GaMe3 adsorbed on diamond(100)-(2×1), with one H on each dimer atom, adsorbed without dissociation, 0.99/nm²
functional: r²SCAN+rVV10
shortest nonbonded distance from adsorbate Ga to surface H: 2.65 Å